Within PBE0-D3(BJ)/SMD//B3LYP-D4, the aqueous cleavage of the Si-Ge bond of SiH2(GeH3)-GeH3 (a cluster model of SiGe) by OH⁻ (no further explicit waters, etchant at 1 mol/L, associative path) (remark: this method missed its lab check; with so few waters the separated reactants lie too high, so the etchant seems too reactive) is found to have a ΔG of the product complex vs. separated reactants (25 °C) of -64.2 kJ/mol.
Within r²SCAN-D4/SMD//B3LYP-D4, the aqueous cleavage of the Si-Si bond of SiH₂(NH₂)-SiH₃ (a cluster model of silicon-rich nitride) by HF (3 additional explicit water molecules, 1 M etchant, associative mechanism) (remark: this method missed its lab check) is found to have a ΔG of the product complex vs. separated reactants (25 °C) of -137.2 kJ/mol.
Within PBE0-D3(BJ)/SMD//B3LYP-D4, Si–F hydrolysis of Si(OH)₂F-F (aqueous, HF-assisted) (3 additional explicit water molecules, 1 M etchant, associative mechanism) (remark: this method missed its lab check) is found to have a ΔG of the product complex vs. separated reactants (25 °C) of 25.2 kJ/mol.
the aqueous cleavage of the Si-Si bond of Si(OH)3-Si(OH)3 (a cluster model of silicon) by HF2⁻ (3 further explicit waters, etchant at 1 mol/L, associative path) was studied in ωB97M-V/SMD//B3LYP-D4 (remark: this method missed its lab check), where its ΔG of the product complex vs. separated reactants (25 °C) equals -141.6 kJ/mol.
Within LC-ωPBE-D3(BJ)/SMD//B3LYP-D4, the aqueous cleavage of the Hf-O bond of Hf(OH)3-OHf(OH)3 (a cluster model of HfO2) by H2O2 (keeping its O-O bond) (3 further explicit waters, etchant at 1 mol/L, a path on which the metal first binds the new group) (remark: this method missed its lab check; includes the metal's uptake of water; the metal may hold too few waters; forms with a further bridge, which can be much lower, were left out) is found to have a ΔG of the product complex vs. separated reactants (25 °C) of -82.5 kJ/mol.
Within ωB97M-V/C-PCM//B3LYP-D4, acid hydrolysis of the Si–N bond in the silicon nitride cluster model Si(NH₂)₃-NH₂ by H₃O⁺ in aqueous solution (+1 explicit H2O, [etchant] = 1 M, associative route) (remark: this method missed its lab check; with so few waters the separated reactants lie too high, so the etchant seems too reactive) is found to have a ΔG of the product complex vs. separated reactants (25 °C) of -174.9 kJ/mol.
HCl-induced Hf–O bond scission in Hf(OSiH₃)₂(OH)-OSiH₃ (a cluster representing hafnium silicate) in water (via initial addition of the incoming ligand to the metal, 1 M etchant as a preformed complex, 3 added explicit waters) was studied in ωB97M-V/SMD//B3LYP-D4 (remark: this method missed its lab check; includes the metal's uptake of water; the metal may hold too few waters; forms with a further bridge, which can be much lower, were left out), where its ΔG of the product complex vs. separated reactants (25 °C) equals -55.4 kJ/mol.
the aqueous cleavage of the Si-O bond of Si(OH)3-OSO2OH (a cluster model of SiO2 in sulfuric acid) by H3PO4 with H3O⁺ (microsolvated by 3 additional H2O, c(preassociated etchant) = 1 mol/L, associative path) was studied in PBE0-D3(BJ)/SMD//B3LYP-D4 (remark: this method missed its lab check), where its ΔG of the product complex vs. separated reactants (25 °C) equals -20.6 kJ/mol.
Within LC-ωPBE-D3(BJ)/SMD//B3LYP-D4, Si–O bond cleavage by H2O in the aluminum silicate cluster SiF₃-OAl(OH)₂(H₂O) in aqueous solution (associative route in pure H₂O, 3 explicit waters in addition to the reactants) (remark: this method missed its lab check; includes the metal's uptake of water; the metal may hold too few waters; forms with a further bridge, which can be much lower, were left out) is found to have a ΔG of the product complex vs. separated reactants (25 °C) of 3.9 kJ/mol.
Within ωB97M-V/C-PCM//B3LYP-D4, the aqueous cleavage of the Si-O bond of SiF-O at a corner of the cube Si8O12, whose other corners bear H (a cluster model of SiO2) by HF (3 additional explicit water molecules, 1 M etchant, associative mechanism) (remark: this method missed its lab check) is found to have a ΔG of the product complex vs. separated reactants (25 °C) of 28.3 kJ/mol.
the aqueous cleavage of the Ga-O bond of Ga(OH)2(H2O)-OGa(OH)2(H2O) (a cluster model of Ga2O3) by H2PO4⁻ (3 further explicit waters, etchant at 1 mol/L, a path on which the metal first binds the new group) was studied in ωB97M-V/C-PCM//B3LYP-D4 (remark: this method missed its lab check; includes the metal's uptake of water; the metal may hold too few waters; forms with a further bridge, which can be much lower, were left out), where its ΔG of the product complex vs. separated reactants (25 °C) equals -49.9 kJ/mol.